Simulation summary

Compound, Symmetry, Case, Functional, Result
Si7C, P-43m, C 1s core level, HSE06, binding energy from the Fermi level 283.14 eV
PmCe3Na4S8, No. 166, -, r2SCAN shifted to the HSE06 gap, refractive index at 589 nm (across c) 2.18; refractive index at 589 nm (along c) 2.05
Ir2MnTi3, No. 123, -, r²SCAN, quadrupole coupling size (Ir) 137 MHz; highest NQR line (Ir) 68.6 MHz
Ni5SbP, No. 123, -, r²SCAN, lowest plasmon 20.69 eV